Calculated properties

Mg2RhZr (P4mm); r²SCAN; maximum ρλ over the transport axes: 24.1 ×10⁻¹⁶ Ω m²
Mg3NiPt12 (P4/mmm); r²SCAN; density: 17.2 g cm⁻³
FLiO4SiSr2 (P2_1/m); r²SCAN; mean Bader effective charge QB of Li: 0.91 e; mean Bader effective charge QB of Sr: 1.64 e; mean Bader effective charge QB of Si: 3.29 e; mean Bader effective charge QB of O: -1.65 e; mean Bader effective charge QB of F: -0.89 e
B4O8Te (C2/c); HSE; calculated smallest valence-to-conduction band separation at the same k-point: 5.64 eV; calculated band-gap energy (incl. SOC): 5.48 eV; calculated smallest direct gap including spin–orbit coupling (SOC): 5.55 eV